Computed values

Q: What does r2SCAN+rVV10 give for an inhibitor layer of butanethiol (bound by BuSH → C4H9S* + ½ H2) on bare Ir(111) slab (1.59 nm² surface unit cell, packing density 0.6 molecules/nm²)?
A: The mean length of the S-Ir bonds to the surface is 2.27 Å, the mean Bader charge of a molecule's largest adsorbed fragment is -0.02 e and the change in the cell's dipole moment from the uninhibited surface (positive if its positive end points outward) is 0.79 e Å.